{"compound": "hydrogen interstitial defect in amorphous In-Ga-Zn oxide of metal composition In:Ga:Zn = 1:2:1", "system": "171-atom sample no. 6", "method": "r2SCAN + transition-state theory", "remark": "a learned potential made the glass; the activation energy is too high, to judge by measurements", "log₁₀(D / cm² s⁻¹) at 300 °C for E_F = E_CBM, including trapping at q = -1": -12.2, "log₁₀(D / cm² s⁻¹) at 400 °C for E_F = E_CBM, including trapping at q = -1": -10.6}
{"compound": "NH3 adsorbed on Ru(0001) precovered with 0.6 cymene per nm²", "system": "1.59 nm² cell, cymene: p-cymene", "method": "rev-vdW-DF2", "closest N(ads)–Ru(surf) contact [angstrom]": 2.20, "adsorbate N–H bond length [angstrom]": 1.02}
{"compound": "o-HfO2 (Pca2₁, polar)", "system": "(001) film at +2% biaxial strain, uniform polarization reversal through the tetragonal structure", "method": "LDA", "remark": "not checked against measurements; the tetragonal structure is no minimum here, so the path may pass by others", "energy barrier to polarisation reversal, ΔE_b [meV per formula unit]": 84.7, "ferroelectric polarization P_s along c, half of the total reversal 2P_s [μC/cm²]": 50.6}
{"compound": "Mo(110), with half a layer of O in threefold hollows (2×1)", "system": "band of the antisymmetric Mo-O stretch of O bonded to three Mo (the lower in wavenumber of 2 such; 8 modes per cell), 1.1 nm² cell", "method": "PBEsol", "mean length of the bonds involved in the stretch [angstrom]": 2.040}
{"compound": "non-crystalline Al2O3 layer over a non-crystalline In3GaZn2O8 underlayer", "system": "O atom (bonded to 2 Al at 1.79 to 1.80 Å and 1 Ga at 1.90 Å; 1.3 Å into the amorphous Al2O3 from the interface) in a stack", "method": "PBEsol ΔSCF on HSE06 geometries", "remark": "atoms' shifts narrowly missed their lab check; one small model of the interface; includes this model's interface dipole", "O 1s chemical shift from the average binding energy in the bulk-like region of the amorphous In3GaZn2O8 [eV]": 1.25, "initial-state shift ΔE_B of the O 1s level relative to its mean in the interior of the amorphous In3GaZn2O8 [eV]": 0.12, "core-hole screening contribution to the O 1s shift with respect to the average line in the interior of the amorphous In3GaZn2O8 [eV]": 1.13}
{"compound": "hydrolysis of the Si-Si bond in SiH(SiH3)2-SiH3 (a cluster model of silicon) in aqueous solution", "system": "3 further explicit waters, in pure water, direct path with no adduct", "method": "r2SCAN-D4/SMD//B3LYP-D4", "remark": "this method missed its lab check", "ΔG‡(25 °C, largest rise from reactants or any earlier minimum) [kJ/mol]": 138.1, "base-10 logarithm of the per-bond Eyring rate (s⁻¹) in neat water at 25 °C": -11.4}
{"compound": "decomposition step of surface-bound cyclic CH(O)CH2CH2CHCHCH2CH2CH to cyclic CCH2CH2CH(O)CHCH2CH2CH plus adsorbed H on Rh(211)", "method": "rev-vdW-DF2", "remark": "this method missed its lab check", "E_TS − E_IS, with the adsorbed reactant as initial state [eV]": 0.39}
{"compound": "wurtzite GaN containing 25 at.% ytterbium relative to total cations", "system": "stress-free, one quasi-random Ga36Yb12N48 cell, single domain", "method": "LDA", "remark": "not checked against measurements", "elastic stiffness coefficient c11 (Voigt notation) [GPa]": 278, "elastic stiffness coefficient c12 (Voigt notation) [GPa]": 139, "elastic stiffness coefficient c13 (Voigt notation) [GPa]": 123, "elastic stiffness coefficient c33 (Voigt notation) [GPa]": 255, "elastic stiffness coefficient c44 (Voigt notation) [GPa]": 73}
{"compound": "the aqueous oxidation of the Si-Si bond of Si(OSiH3)(SiH3)2-SiH3 (a cluster model of silicon under its native oxide) by peracetic acid", "system": "3 further explicit waters, etchant at 1 mol/L, multistep oxidation", "method": "r2SCAN-D4/SMD//B3LYP-D4", "remark": "this method missed its lab check; in ωB97M-V/SMD it lies below a neighboring minimum, so is no barrier from that side", "Gibbs free energy of the first transition state (Si-O bond formation and 2 H transfers) relative to the separated reactants at 25 °C [kJ/mol]": 60.9}
{"compound": "Al2O3 (aluminum oxide)", "space_group": "R-3c", "system": "corundum-type structure, in tension along [10-10], other stresses relaxed", "method": "RPBE", "remark": "not checked against measurements", "nominal tensile strain at the stress maximum [%]": 10}
{"compound": "Ti5Ge3", "space_group": "P63/mcm", "system": "r2SCAN structure", "method": "LAK", "specific Sharvin conductance, (0001) plane [×10¹⁵ S/m²]": 0.376, "specific Sharvin conductance, (10-10) plane [×10¹⁵ S/m²]": 0.259, "specific Sharvin conductance, (11-20) plane [×10¹⁵ S/m²]": 0.259, "specific Sharvin conductance, (10-11) plane [×10¹⁵ S/m²]": 0.352}
{"compound": "4H-SiC", "space_group": "P6_3mc", "system": "interstitial Ta, in its lowest form at each charge", "method": "HSE06", "remark": "not checked against measurements", "ΔV_rel (q = +1, E_F = E_V) [Å3]": 18.1, "Ω_rel for q = +1 with E_F at the conduction-band minimum [Å3]": 18.5, "linear strain dependence of the formation energy under in-plane biaxial tension on (001), defect charge +1, Fermi level pinned at the valence band edge [meV/%]": -485, "dE_f/dε for uniaxial stress ∥ [100] (ε > 0 in tension, q = +1, E_F = E_VBM, min. over orientations) [meV/%]": -196, "formation energy change per unit tensile strain under [100] uniaxial stress, highest value over orientations, q = +1, E_F at the valence band maximum [meV/%]": -183}